Calculated properties

DFT (PBEsol) run on OH-terminated α-cristobalite SiO2(101) with 4.9 single Si-OH groups per nm², band of the bend of NH bonded to Hf and N (the lower in wavenumber of 2 such; one mode per cell) at the reacting site after the step O-HfCl3* + Me2NNH2 → O-HfCl2(NHNMe2)* + HCl (earlier: HfCl4 binds at O-H and loses Cl as HCl), in-plane cell area of 1.6 nm² (remark: not checked against measurements; the product may have lower forms; less sure, as it couples to atoms that were held) finished: infrared intensity (per cell, field normal to the surface) = 30 km/mol